formula, space group, case, method, remark, result
LaTiNi2Ge2, P-3m1, "(11-20) surface, 4.1 Å film", DFT (r2SCAN), -, surface formation energy 1.62 J/m2
RhGaSe3, -, "neutral Rh vacancy in a sheet, 20-atom cell", hybrid DFT (HSE06), "doubtful: the moment doesn't fit the electron count, so bands are partly filled on this k-mesh", calculated largest Eg near the Fermi energy 0.746 eV; calculated energy gap between occupied and unoccupied states 0.352 eV; net spin magnetisation per cell 0.514 μ_B; largest atomic spin magnetic moment 0.264 μ_B
CoAg2CuSn4, P2/m, "neutral Co antisite on the Ag site (next to 2 Co and 6 Sn), vs. pure elements, 32 atoms/cell", PET-OMat-S (machine-learned potential), -, formation energy E_f 0.22 eV
(010)-oriented Sc6IrCo5 surface, Cmmm, 19.7-Å-thick slab, DFT-PBEsol, -, electronic DOS in a window of about ±0.2 eV centered on the Fermi energy 0.661 states/eV per atom; largest atomic spin magnetic moment 0.000 μ_B
Mg2ZrRh, F-43m, -, vdW-DF2, -, electronic DOS in a window of about ±0.4 eV centered on the Fermi energy 0.866 states/eV per atom
HfTi5Te18, P1, -, HSE06+D3(BJ), doubtful: it includes the strain energy of another functional's geometry, alloy formation enthalpy from the P21/m parent compounds HfTe3 and TiTe3 3.658 meV/atom
ScFe3, R-3m, -, r2SCAN+rVV10, -, electronic DOS in a window of about ±0.4 eV centered on the Fermi energy 0.733 states/eV per atom; spin polarization near the Fermi level -48.74 %; largest atomic spin magnetic moment 2.614 μ_B
Al7InP8, P-3m1, -, hybrid DFT (HSE06), doubtful: it includes the strain energy of another functional's geometry, E_f -0.33 eV per atom